First-principles data

crystal  case  method  remark  smallest of the three pseudocubic lattice parameters [Å]  median of the three pseudocubic lattice parameters [Å]  longest pseudocubic lattice parameter [Å]
HfO2 in the tetragonal P42/nmc structure with Al replacing 12.5% of the cations, charge-balanced by vacancies on 3.12% of the O sites  clamped to the polar phase's (111) plane at 0% biaxial strain, in its own lowest orientation, one quasi-random Hf28Al4O62 cell  DFT-LDA  not checked against measurements; the tetragonal cell is distorted, and is tetragonal only on average  4.983  5.029  5.116